r²SCAN gives the monoclinic Sc6SiS5 (131) surface (C2/m, monoclinic) an E_vac − EF of 2.98 eV.